DFT results

[HSE06 hybrid DFT] tetragonal InAlP₂ (P4̄m2, No. 115), point defect H_P: d_min(H–Al), q = -2 = 1.58 Å, off-center displacement of H (charge state -2) = 1.09 Å
[HSE06 hybrid DFT] cubic GaAl₃P₄ (P4̄3m, No. 215), point defect H_P, ordered alloy: d_min(H–Al), q = -2 = 1.70 Å, off-center displacement of H (charge state -2) = 1.70 Å